Within r2SCAN+rVV10 with HSE06 band edges, the interface between Pt(001) and TiO2(101) (anatase type) is found to have a Schottky barrier to the conduction band of 0.591 eV. In the lab, Pt on TiO2 shows a Schottky barrier for electrons of 1.5 eV (single crystal, (110) face, in UHV, ideality factor 1, I-V).
Within r2SCAN+rVV10 with HSE06 band edges, Ba4As2O(001) (I4/mmm) contacted by Au(111) (Fm-3m) (remark: this method failed a lab check: a barrier's change between two metals on one substrate) is found to have a Schottky barrier to the conduction band of 0.786 eV and a Schottky barrier to the valence band of 0.347 eV.